Formula & Space group & Theory & Remark & Magnetization M [μB per atom] \\
\hline
magnesium zinc selenide (MgZnSe$_{2}$) & Pmc2$_{1}$ & r²SCAN+rVV10 & - & 0.00 \\
Zn$_{4}$In$_{15}$GaO$_{4}$N$_{16}$ & P1 & r²SCAN+rVV10 & - & 0.00 \\
K$_{8}$Pr$_{6}$Se$_{3}$S$_{12}$ & P2 & r²SCAN+rVV10 & 4f moments left out & 0.00 \\
Ba3V2S8 & I-43d & r²SCAN & - & 0.00 \\